Calculations on cesium metaarsenite in No. 57 with HSE yield a calculated minimum direct band gap of 5.09 eV.
With r²SCAN, we obtain for NaGdO2 in I41/amd a calculated minimum direct band gap of 4.42 eV.
Calculations on K6SbCl3 in No. 31 with HSE yield a calculated minimum direct band gap of 1.17 eV.
Calculations on BaCa2Sb2 in No. 62 with HSE yield a calculated minimum direct band gap of 1.21 eV.